DFT results

Task: estimate the PBEsol ΔSCF on r2SCAN+rVV10 geometries result for a surface Ir atom (bonded to 9 Ir, and to N of the adsorbate; 0.2 Å above the adsorbate-free surface's top heavy atom; one of 3 alike) beside intact adsorbed Ta(NtBu)(NEt2)3 on pristine Ir(111) (areal coverage of 0.63 per square nanometer) (remark: its lab check passed, but had no case like this).
Answer: Ir 4f7/2 binding energy (referenced to the Fermi level, calibrated to one measured line) 60.62 eV and Ir 4f7/2 CLS relative to the substrate component -0.19 eV

Q: What does RPBE//rev-vdW-DF2 give for the reaction TiCpCl3* + H* → TiCl3* + CpH* on Si/Ti-terminated Ti5Si3(0001) (remark: this method puts whole depositions too far uphill; the program warned about an electronic state)?
A: The reaction energy with each species adsorbed separately is 0.08 eV.

Task: estimate the r2SCAN+rVV10 result for the ligand transfer O* + BBr3 → O-BBr2* + Br*, which hands Br to a top Hf atom (originally bonded to 5 O) on bare amorphous HfO2 (1.19 nm² cell) (remark: one patch of a glass that a learned potential made).
Answer: ΔZPE_ads (before reaction) 0.03 eV and ZPVE correction to ΔE_rxn (product relative to separated reactants) 0.05 eV

Q: What does r2SCAN with semicore states give for an O atom (bonded to 3 Ga at 1.84 to 1.92 Å) in a-In-Ga-O (cation ratio In:Ga = 1:2) (sample 5, generated by quenching, no defect introduced) (remark: such values missed their lab check; a learned potential made the glass)?
A: The C_Q(¹⁷O) is -3.56 MHz.